Simulation summary

## monoclinic HfO2 [P21/c, no. 14], fluorine substitutional on oxygen neighboring an indium substitutional on hafnium, at the O site with 3 Hf neighbors (average distance 2.08 Å), spin moment 1 μB in the -1 charge state and 0 μB in the -2 charge state
HSE06 + one-dimensional multiphonon theory results
remark: one charge is never the lowest (negative U); it has rearranged away from the named sites; one vibration describes it poorly; from an extrapolated curve; such values missed their lab check badly, and real capture can be far faster
direct multiphonon electron capture cross-section at room temperature, charge state -1: 2e-20 cm²
direct multiphonon electron capture cross-section at 450 K, charge state -1: 1.5e-18 cm²
direct multiphonon electron capture coefficient at room temperature for the defect in charge state -1: 1.9e-13 cm³/s
apparent activation energy for thermally activated electron capture, from σn(T) near 300 K, capture at charge -1: 0.33 eV